DFT results

- YSc4N5 (space group Immm), (100)-plane biaxial strain: -1%: PET-MAD-S 1.6 (machine-learned potential) atomic volume 11.8 Å^3/atom